Computed values

compound; system; theory; binding energy E_b of the copper 2p3/2 level with respect to the Fermi energy after calibration to one experimental line [eV]; Cu 2p3/2 BE shift from the substrate signal [eV]
bare Cu(111); "surface Cu atom (bonded to 9 Cu, and to O of the adsorbate; 0.1 Å above the adsorbate-free surface's top heavy atom; one of 2 alike) beside intact adsorbed NO2, coverage 1.14 per nm²"; RPBE ΔSCF on r2SCAN+rVV10 geometries; 932.54; -0.28